Calculated properties

Compound	System	Method	Remark	Result
NH₂/NH-terminated β-Si₃N₄(0001) with 6.0 NH₂ nm⁻² and 6.0 NH nm⁻²	N atom (in C6H23HfN6Ti; bonded to H, Ti and Hf; donating an H bond to N) of the adsorbed product of the step Hf-N-H* + Ti(NMe2)4 → Hf-N-Ti(NMe2)3* + HNMe2 (earlier: HfCl4 binds at N-H and loses Cl as HCl, then NH3 replaces the grafted group's Cl with NH2, releasing HCl (three times)), coverage 0.67 per nm²	PBEsol ΔSCF on r²SCAN+rVV10 geometries	its lab check passed, but had no case like this; the product may have lower forms	EB(N 1s) (adsorbate-free surface E_vac = 0, calibrated to one experimental line) 399.51 eV; ΔEB(N 1s) relative to the substrate line -1.05 eV
pristine p(2×2)-reconstructed Si(100) with buckled dimers	N atom (bonded to 2 C and Ti; one of 2 alike) of intact adsorbed Ti(NMe2)4, coverage 0.85 per nm²	HSE06 ΔSCF on r²SCAN+rVV10 geometries	its lab check passed, but had no case like this; partly dissociated, with a bond stretched by over 18%	EB(N 1s) (adsorbate-free surface E_vac = 0, calibrated to one experimental line) 403.16 eV
(0001) surface of GaN with three chlorine atoms for every four outermost gallium atoms	surface N atom (bonded to 4 Ga; 2.8 Å below the surface's top heavy atom; one of 12 alike)	PBEsol ΔSCF on r²SCAN+rVV10 geometries	its lab check passed, but had no case like this; the slab has an unscreened polarization field	N 1s BE (vs. E_vac, one-point calibration to experiment) 403.57 eV
(2×2)-O/Ru(0001) (0.25 ML, hcp hollow)	N atom (in C2H6N; bonded to 2 C, and to 2 Ru of the surface) of the adsorbed product of the step SiMe3(NMe2) → SiMe3* + NMe2*, coverage 0.99 per nm²	PBEsol ΔSCF on r²SCAN+rVV10 geometries	its lab check passed, but had no case like this; the product may have lower forms	N 1s core-level binding energy relative to EF (calibrated against one experimental peak) 398.65 eV
TiN(111), with a full layer of O in the places of the next N, and H on one O in three	N atom (in NH3, which has no bond to the surface; bonded to 3 H; accepting an H bond from O) of reacted NH2 (turned into NH3 (with H from the slab, with no bond to the surface)), coverage 1.08 per nm²	r²SCAN ΔSCF on r²SCAN+rVV10 geometries	its lab check passed, but had no case like this; an idealized termination; other products may be lower; a charge-transfer final state, so the main line may lie higher	N 1s core-level binding energy relative to EF (calibrated against one experimental peak) 400.84 eV; ΔEB(N 1s) relative to the substrate line 3.62 eV; N 1s XPS shift due to final-state effects, measured from the substrate's own peak 3.04 eV
Mo(110) with half a monolayer of O adsorbed at three-fold hollows in a (2×1) pattern	N atom (in C3H3N2; bonded to 2 C, and to 2 Mo of the surface) of reacted imidazole (split into C3H3N2 (on Mo) and H (on Mo)), coverage 0.89 per nm²	r²SCAN ΔSCF on r²SCAN+rVV10 geometries	its lab check passed, but had no case like this; other products may be lower	N 1s core-level binding energy relative to EF (calibrated against one experimental peak) 399.03 eV
amorphous HfO2 between TiN(001) electrodes with 5.2 more O per nm²	N atom (bonded to 1 N at 1.38 Å and 3 Ti at 2.10 to 2.25 Å; bonded to the added N; in the electrode's outer plane) at interstitial N (1.2 Å outside the electrode's outer plane) in a stack	PBEsol ΔSCF on r²SCAN geometries	atoms' shifts narrowly missed their lab check; one small model of the interface; the stack has a lower, rebuilt form; includes a wider rearrangement of the stack	N 1s core-level binding energy referenced to EF and calibrated against one experimental peak 398.03 eV; N 1s binding energy shift with respect to the average peak position within the electrode without the defect 0.53 eV; N 1s initial-state shift with respect to the average binding energy in the electrode interior of the defect-free stack 0.51 eV; screening contribution to the N 1s binding-energy shift, referenced to the average inside the electrode of the defect-free stack 0.02 eV
α-cristobalite SiO2(101) with 4.9 single silanols per nm²	N atom (in C9H17HfN2O3; bonded to 2 C and Hf; accepting an H bond from O; one of 2 alike) of the adsorbed product of the step O-Hf(C5H5)(NMe2)2* + O3 → O-Hf(NMe2)2(C5H5O3)* (earlier: HfCp(NMe2)3 binds at O-H and loses NMe2 as HNMe2), coverage 0.61 per nm²	r²SCAN ΔSCF on r²SCAN+rVV10 geometries	its lab check passed, but had no case like this; the product may have lower forms	EB(N 1s) (adsorbate-free surface E_vac = 0, calibrated to one experimental line) 403.48 eV
bare Ir(111) slab	N atom (bonded to 2 C and Ta, and to Ir of the surface; one of 3 alike) of intact adsorbed Ta(NMe2)5, coverage 0.98 per nm²	RPBE ΔSCF on r²SCAN+rVV10 geometries	its lab check passed, but had no case like this; partly dissociated, with a bond stretched by over 18%	N 1s core-level binding energy relative to EF (calibrated against one experimental peak) 398.55 eV
hydroxylated monoclinic HfO2(-111), with 2.3 terminal OH and 2.3 bridging OH per nm²	N atom (in C7H11HfN; bonded to 2 C and Hf, and to Hf of the surface) of the adsorbed product of the step O-H* + O-Hf(C5H5)(NMe2)2* → (O)2Hf(C5H5)(NMe2)* + HNMe2 (earlier: HfCp(NMe2)3 binds at O-H and loses NMe2 as HNMe2), coverage 0.76 per nm²	PBEsol ΔSCF on r²SCAN+rVV10 geometries	its lab check passed, but had no case like this; the product may have lower forms	EB(N 1s) (adsorbate-free surface E_vac = 0, calibrated to one experimental line) 403.24 eV
clean α-Al₂O₃(0001) surface	N atom (bonded to 2 C and Hf, and to Al of the surface; one of 3 alike) of intact adsorbed Hf(NEtMe)4, coverage 0.73 per nm²	r²SCAN ΔSCF on r²SCAN+rVV10 geometries	its lab check passed, but had no case like this	EB(N 1s) (adsorbate-free surface E_vac = 0, calibrated to one experimental line) 403.44 eV
hydroxylated bixbyite In2O3(111), with 3.4 bridging OH per nm²	N atom (in C9H24HfN3; bonded to 2 C and Hf, and to In of the surface) of the adsorbed product of the step O-H* + Hf(NEtMe)4 → O-Hf(NEtMe)3* + HNEtMe, coverage 0.56 per nm²	HSE06 ΔSCF on r²SCAN+rVV10 geometries	its lab check passed, but had no case like this; the product may have lower forms	EB(N 1s) (adsorbate-free surface E_vac = 0, calibrated to one experimental line) 401.98 eV
bare W(110)	N atom (in C2H6N; bonded to 2 C, and to 2 W of the surface) of the adsorbed product of the step Hf(NMe2)4 → Hf(NMe2)3* + NMe2*, coverage 0.88 per nm²	PBEsol ΔSCF on r²SCAN+rVV10 geometries	its lab check passed, but had no case like this; the product may have lower forms	N 1s core-level binding energy relative to EF (calibrated against one experimental peak) 398.84 eV
clean RuAl(110)	N atom (bonded to N, and to Ru of the surface) of intact adsorbed N2O, coverage 1.00 per nm²	r²SCAN ΔSCF on r²SCAN+rVV10 geometries	its lab check passed, but had no case like this; at best metastable, as a reacted form is lower	N 1s core-level binding energy relative to EF (calibrated against one experimental peak) 397.64 eV
clean surface of InGaZnO₄ in the amorphous phase	N atom (in C2H6N; bonded to 2 C, and to Ga of the surface) of reacted Ti(NMe2)4 (split into C6H18N3Ti (on O and Zn) and C2H6N (on Ga)), coverage 0.86 per nm²	r²SCAN ΔSCF on r²SCAN+rVV10 geometries	its lab check passed, but had no case like this; one small patch, and a learned potential made the glass; other products may be lower	EB(N 1s) (adsorbate-free surface E_vac = 0, calibrated to one experimental line) 403.68 eV
hydroxylated anatase TiO2(001), with 4.7 terminal OH per nm²	N atom (in NH4, which has no bond to the surface; bonded to 4 H; donating 3 H bonds to O) of reacted NH3 (turned into NH4 (with H from the slab, with no bond to the surface)), coverage 0.78 per nm²	PBEsol ΔSCF on r²SCAN+rVV10 geometries	the real surface's full reconstruction is left out; other products may be lower	EB(N 1s) (adsorbate-free surface E_vac = 0, calibrated to one experimental line) 407.33 eV
gaseous N-methylmethanimine (MeNCH2)	N atom (bonded to 2 C), isolated molecule	PBEsol ΔSCF on r²SCAN+rVV10 geometries	-	N 1s BE (vs. E_vac, one-point calibration to experiment) 405.31 eV; N 1s binding energy shift relative to N bonded to 3 H in gas-phase NH₃ -0.21 eV
gaseous pyridine	N atom (bonded to 2 C), isolated molecule	r²SCAN ΔSCF on r²SCAN+rVV10 geometries	-	N 1s BE (vs. E_vac, one-point calibration to experiment) 404.58 eV; N 1s binding energy shift relative to N bonded to 3 H in gas-phase NH₃ -0.94 eV; N 1s XPS shift due to initial-state effects, relative to N with 3 bonded H neighbors in NH₃ vapor 0.59 eV; final-state term of ΔBE(N 1s) vs. gas-phase NH₃ (reference N bonded to 3 H) -1.53 eV
amorphous Si₃N₄ capped with amorphous Al₂O₃	mean line of the regular N atoms inside the amorphous Si3N4 in a stack	r²SCAN ΔSCF on HSE06 geometries	one small model of the interface	N 1s BE vs. amorphous Si₃N₄ VBM (calibrated to one measured line) 396.55 eV